one vanadium atom on free-standing monolayer 1H-WSe$_2$ with a vacancy of one tungsten and all its six selenium neighbours, adsorption minimum, periodically repeated 74-atom sheet by HSE06+rVV10 on r²SCAN+rVV10 geometries => highest filled level relative to the vacuum (on the atom's side) -5.50 eV, lowest empty level relative to the vacuum (on the atom's side) -4.55 eV
single Pb atom on free-standing monolayer 1H-MoS$_2$ doped with O at both S sites of one column, adsorption minimum, periodically repeated 81-atom sheet by r²SCAN+rVV10 => highest filled level relative to the vacuum (on the atom's side) -4.38 eV, lowest empty level relative to the vacuum (on the atom's side) -4.23 eV